Computed values

At the ωB97M-V/C-PCM//B3LYP-D4 level, the aqueous cleavage of the Si-N bond of Si(NHSiH3)2F-NHSiH3 (a cluster model of silicon nitride) by H2SO4 (3 further explicit waters, etchant at 1 mol/L, its parts already together, associative path) (remark: this method missed its lab check; the change with temperature is unreliable; another path, with a much lower barrier, may be taken instead; ωB97M-V's Si-N barriers are far below those from measured etch rates) shows a base-10 logarithm of the per-bond Eyring rate in s⁻¹ at 80 °C and a pre-associated etchant concentration of 1 mol L⁻¹ of 9.0 and a base-10 logarithm of the per-bond Eyring rate in s⁻¹ at 160 °C and a pre-associated etchant concentration of 1 mol L⁻¹ of 7.9.
According to LC-ωPBE-D3(BJ)/SMD//B3LYP-D4, the aqueous cleavage of the Sn-O bond of Sn(CH3)(OH)2-OSn(OH)2CH3 (a cluster model of a tin-oxo resist) by Cl⁻ (3 further explicit waters, etchant at 1 mol/L, a path on which the metal first binds the new group) (remark: this method missed its lab check; the change with temperature is unreliable; the metal has fewer neighbors than in many solids, so may react far more easily than its film; the metal may hold too few waters; ωB97M-V's barriers on metals are below measured ones; forms with a further bridge, which can be much lower, were left out) has a log10 of the per-bond transition state theory rate in s⁻¹ at 80 °C in 1 M etchant of 8.3.